{"compound": "Ca3GeN3", "space_group": "R-3, No. 148", "method": "r2SCAN + spin-orbit coupling", "remark": "The undoped crystal's own electrons and holes change the coefficient by 10 μV/K or more up to 10¹⁸ per cm³ at 600 K and up to 10¹⁹ at 900 K, and the second set's often at heavier doping and lower temperature too. Those values, of which some even have their sign reversed, hang on the gap, and on giving electrons and holes the same relaxation time. r2SCAN usually makes a gap too narrow. HSE06 gives these bands a gap of 1.26 eV", "S (undoped, 600 K) [uV/K]": -198, "S (undoped, 900 K) [uV/K]": -164}
{"compound": "stannite-type Cu2CdGeTe4", "method": "HSE06 + spin-orbit coupling", "S (undoped, 300 K) [uV/K]": -216, "S (undoped, 600 K) [uV/K]": -128, "S (undoped, 900 K) [uV/K]": -82}
{"compound": "WMo2Se6", "space_group": "P3m1, No. 156", "method": "r2SCAN + spin-orbit coupling", "remark": "The undoped crystal's own electrons and holes change the coefficient by 10 μV/K or more up to 10¹⁸ per cm³ at 900 K, and the second set's often at heavier doping and lower temperature too. Those values hang on the gap, and on giving electrons and holes the same relaxation time. r2SCAN usually makes a gap too narrow. HSE06 gives these bands a gap of 1.31 eV", "S (undoped, 600 K) [uV/K]": -35, "S (undoped, 900 K) [uV/K]": -14}
{"compound": "chalcopyrite CuGaTe2", "method": "r2SCAN + spin-orbit coupling", "remark": "The undoped crystal's own electrons and holes change the coefficient by 10 μV/K or more up to 10¹⁹ per cm³ at 900 K, and the second set's often at heavier doping and lower temperature too. Those values hang on the gap, and on giving electrons and holes the same relaxation time. r2SCAN usually makes a gap too narrow. HSE06 gives these bands a gap of 1.18 eV", "thermoelectric power of the undoped crystal parallel to the a axis at 600 K [uV/K]": -276, "thermoelectric power of the undoped crystal parallel to the a axis at 900 K [uV/K]": -173, "intrinsic Seebeck coefficient along the c axis at 600 K [uV/K]": -218, "intrinsic Seebeck coefficient along the c axis at 900 K [uV/K]": -106}
{"compound": "BeSnAsP", "space_group": "Cc, No. 9", "method": "HSE06 + spin-orbit coupling", "Seebeck coefficient α (undoped, direction of maximum σ, T = 900 K) [uV/K]": 97, "Seebeck coeff. (intrinsic, 2nd most conductive direction, 900 K) [uV/K]": -235, "undoped Seebeck coefficient along the third-best conducting direction at 900 K [uV/K]": 317}
{"compound": "Zn2Sn2SbAs3", "space_group": "C2, No. 5", "method": "HSE06 + spin-orbit coupling", "Seebeck coefficient α (undoped, direction of maximum σ, T = 300 K) [uV/K]": -342, "Seebeck coefficient α (undoped, direction of maximum σ, T = 600 K) [uV/K]": -220, "Seebeck coefficient α (undoped, direction of maximum σ, T = 900 K) [uV/K]": -154, "Seebeck coeff. (intrinsic, 2nd most conductive direction, 300 K) [uV/K]": -599, "Seebeck coeff. (intrinsic, 2nd most conductive direction, 600 K) [uV/K]": -299, "Seebeck coeff. (intrinsic, 2nd most conductive direction, 900 K) [uV/K]": -202}
{"compound": "Hg4Te3Se", "space_group": "Pmn2_1, No. 31", "method": "HSE06 + spin-orbit coupling", "S (undoped, 300 K) [uV/K]": -70, "S (undoped, 600 K) [uV/K]": -75, "S (undoped, 900 K) [uV/K]": -71}
{"compound": "hexagonal GaTe", "space_group": "P63/mmc", "method": "r2SCAN + spin-orbit coupling", "remark": "The undoped crystal's own electrons and holes change the coefficient by 10 μV/K or more up to 10¹⁸ per cm³ at 600 K and up to 10¹⁹ at 900 K, and the second set's often at heavier doping and lower temperature too. Those values hang on the gap, and on giving electrons and holes the same relaxation time. r2SCAN usually makes a gap too narrow. HSE06 gives these bands a gap of 0.78 eV", "thermoelectric power of the undoped crystal parallel to the a axis at 300 K [uV/K]": -435, "thermoelectric power of the undoped crystal parallel to the a axis at 600 K [uV/K]": -294, "thermoelectric power of the undoped crystal parallel to the a axis at 900 K [uV/K]": -238, "intrinsic Seebeck coefficient along the c axis at 300 K [uV/K]": 370, "intrinsic Seebeck coefficient along the c axis at 600 K [uV/K]": 184, "intrinsic Seebeck coefficient along the c axis at 900 K [uV/K]": 114}